DFT results

Mo2S6W (space group Cm, no. 8), two-dimensional crystal, N = 4 layers
functional: DFT-LDA
remark: doubtful
ionization potential: 5.62 eV